DFT results

Within r2SCAN, V₂MoO₈ (No. 59) is found to have a magnetic moment of 0.00 μB/atom.
Bi2Te3 (R-3m) was studied in PBE+D3, where its magnetic moment equals 0.00 μB/atom.
ThZnSi (No. 194) was studied in r2SCAN+rVV10, where its magnetic moment equals 0.00 μB/atom.
Hf₅Si₃N (No. 140) was studied in r2SCAN+rVV10, where its magnetic moment equals 0.00 μB/atom.
RbPd₂As₂ (No. 12) was studied in r2SCAN+rVV10, where its magnetic moment equals 0.00 μB/atom.
Rh₂ZnAl (No. 225) was studied in r2SCAN, where its magnetic moment equals 0.00 μB/atom.
Within r2SCAN+U, LiMoF6 (P-1) (remark: the magnetic order is undecided) is found to have a magnetic moment of 0.12 μB/atom.
Within r2SCAN, barium azide (No. 12) is found to have a magnetic moment of 0.00 μB/atom.
Within r2SCAN+rVV10, Ca₂Pt₂Cd (No. 71) is found to have a magnetic moment of 0.00 μB/atom.
Within r2SCAN, ZrCu2Cd (Fm-3m) is found to have a magnetic moment of 0.00 μB/atom.
Within r2SCAN, Th4ReAu (I422) is found to have a magnetic moment of 0.00 μB/atom.
Within r2SCAN+rVV10, Li₃(OH)₂I (No. 59) is found to have a magnetic moment of 0.00 μB/atom.